Calculated properties

formula; space group; system; method; remark; result
rhombohedral Ca2Ir3Si; R-3m, no. 166; Ir_Si^0, 24-atom simulation cell; TASK; -; density of states within about 0.4 eV of the Fermi energy 0.536 states/eV per atom
hexagonal Pt13Ag3; P-6m2, no. 187; v_Ag^0 (site 1 of 2), 48-atom simulation cell; mBEEF; -; density of states within about 0.4 eV of the Fermi energy 1.048 states/eV per atom
monoclinic NbWPd2Si2; P21/m, no. 11; Cd_Pd (site 1 of 2), substituted fraction x = 1/8; PBEsol; -; density of states within about 0.4 eV of the Fermi energy 0.464 states/eV per atom
orthorhombic Pd3Au2Cu3; Pmmm, no. 47; Pt_Pd (site 2 of 3), substituted fraction x = 1/12; r²SCAN+rVV10; -; density of states within about 0.4 eV of the Fermi energy 0.469 states/eV per atom
tetragonal K2TiNbO6; P4mm, no. 99; v_O^0 (site 4 of 4), 30-atom simulation cell; HSE06; -; "density of states within about 0.4 eV of the Fermi energy 0.000 states/eV per atom; net spin magnetic moment per cell 1 Bohr magnetons; maximum spin magnetic moment on a single atom 0.485 Bohr magnetons"
V5GaGe2; C2/c; -; r²SCAN+SOC; -; density of states within about 0.4 eV of the Fermi energy 0.767 states/eV per atom
rhombohedral Sc4PtPd2Zn; R-3m, no. 166; Lu_Sc (14-fold site), substituted fraction x = 1/16; r2SCAN; -; density of states within about 0.4 eV of the Fermi energy 0.649 states/eV per atom
triclinic Zr6B2CS3; P-1, no. 2; Br_S (site 1 of 2), substituted fraction x = 1/9; HSE06; -; density of states within about 0.4 eV of the Fermi energy 0.263 states/eV per atom
trigonal Sc3Zr3MnAs2; P31m, no. 157; Na_Zr, substituted fraction x = 1/9; PBEsol; -; density of states within about 0.4 eV of the Fermi energy 1.000 states/eV per atom
4Hb-tantalum disulfide; -; Gd_Ta (site 2 of 2), 6.25% Gd-doped; rVV10; -; "density of states within about 0.4 eV of the Fermi energy 0.513 states/eV per atom; maximum spin magnetic moment on a single atom 6.930 Bohr magnetons"
tetragonal PtPd5As; P4/mmm, no. 123; Al_As, substituted fraction x = 1/4; SOGGA; -; density of states within about 0.4 eV of the Fermi energy 0.921 states/eV per atom
cubic W4AlSe8; F-43m, no. 216; Cl_Se (4-fold site), substituted fraction x = 1/16; GFN1-xTB (tight binding); -; density of states within about 0.4 eV of the Fermi energy 0.559 states/eV per atom
Sc3ZnAl3Ge2; P31m; neutral Ge vacancy, 27-atom cell; PBEsol; -; density of states within about 0.4 eV of the Fermi energy 0.553 states/eV per atom
ZrAu2Al; Fm-3m; Hf substituting for Zr, 1 in 8; BLYP; -; density of states within about 0.4 eV of the Fermi energy 0.350 states/eV per atom
gersdorffite (nickel arsenic sulfide); P213, no. 198; S_Ni^0, 24-atom simulation cell; r²SCAN+rVV10; -; density of states within about 0.4 eV of the Fermi energy 0.467 states/eV per atom
NpIr2Si2; Cmme; neutral Ir vacancy (5-fold site), 30-atom cell; PBEsol; not the ground state; "density of states within about 0.4 eV of the Fermi energy 1.649 states/eV per atom; spin polarization around the Fermi energy 69.26 %; net spin magnetic moment per cell 21 Bohr magnetons; maximum spin magnetic moment on a single atom 3.293 Bohr magnetons"
monoclinic TaW2MoSe8; Cm, no. 8; Se_W^0 (site 2 of 2), 24-atom simulation cell; rev-vdW-DF2; -; density of states within about 0.4 eV of the Fermi energy 0.239 states/eV per atom
orthorhombic W2TiMoTe8; Pmm2, no. 25; Bi_Ti, substituted fraction x = 1/4; optB88-vdW; -; density of states within about 0.4 eV of the Fermi energy 0.393 states/eV per atom
tetragonal SrScPd2Al; I-4m2, no. 119; Sn_Al, substituted fraction x = 1/5; HSE06; -; density of states within about 0.4 eV of the Fermi energy 0.555 states/eV per atom
orthorhombic Ca3CrN3; Cmcm, no. 63; v_N^0 (site 2 of 2), 28-atom simulation cell; r²SCAN+rVV10; -; "density of states within about 0.4 eV of the Fermi energy 0.221 states/eV per atom; spin polarization around the Fermi energy 37.30 %; net spin magnetic moment per cell 4.897 Bohr magnetons"
monoclinic Pt5PdCu6; P2/m, no. 10; Ag_Pt (next to 8 Cu and 4 Pt), substituted fraction x = 1/10; GAM; -; density of states within about 0.4 eV of the Fermi energy 0.776 states/eV per atom
tetragonal Sr2FeO3Cl; P4/nmm, no. 129; N_O (next to 1 Fe), 8.33% N-doped; r2SCAN; -; "density of states within about 0.4 eV of the Fermi energy 0.136 states/eV per atom; spin polarization around the Fermi energy 18.74 %; net spin magnetic moment per cell 18.73 Bohr magnetons; maximum spin magnetic moment on a single atom 3.982 Bohr magnetons"
MgAg2Sn; P4/mmm; Al substituting for Sn, 1 in 8; vdW-DF; -; density of states within about 0.4 eV of the Fermi energy 0.301 states/eV per atom
rhombohedral Hf5NbN6; R32, no. 155; -; r²SCAN+SOC; -; density of states within about 0.4 eV of the Fermi energy 0.273 states/eV per atom